Simulation summary

Q: What does PET-OMat-S (machine-learned potential) give for NaRhS2 [R-3m]?
A: The single-crystal elastic constant C11 is 100.1 GPa, the single-crystal elastic constant C12 is 35.69 GPa, the single-crystal elastic constant C13 is 35.93 GPa, the single-crystal elastic constant C33 is 142.1 GPa and the single-crystal elastic constant C44 is -4.73 GPa.

Task: estimate the PET-OMat-S (machine-learned potential) result for AgLiSn2Br6 [R3].
Answer: single-crystal elastic constant C11 17.76 GPa, single-crystal elastic constant C12 12.17 GPa, single-crystal elastic constant C13 7.09 GPa, single-crystal elastic constant C33 16.55 GPa and single-crystal elastic constant C44 2.91 GPa

Task: estimate the DFT-HSE06 result for ZnV2Ga4 [I4/mmm] (remark: doubtful: the cell is unstable against strain in DFT).
Answer: single-crystal elastic constant C11 79.92 GPa, single-crystal elastic constant C12 160.1 GPa, single-crystal elastic constant C13 61.66 GPa, single-crystal elastic constant C33 242.5 GPa and single-crystal elastic constant C44 45.76 GPa

Q: What does PET-OMat-S (machine-learned potential) give for LaTi5Al4 [P4/mmm] (remark: doubtful: the cell is unstable against strain in DFT)?
A: The single-crystal elastic constant C11 is 34.61 GPa, the single-crystal elastic constant C12 is 116.8 GPa, the single-crystal elastic constant C13 is 63.86 GPa, the single-crystal elastic constant C33 is 106.0 GPa and the single-crystal elastic constant C44 is 52.51 GPa.